(100)-oriented Ni<sub>4</sub>TlPb<sub>4</sub>Bi<sub>8</sub> surface (#4), spin-restricted | r2SCAN | surface formation energy 0.23 J/m^2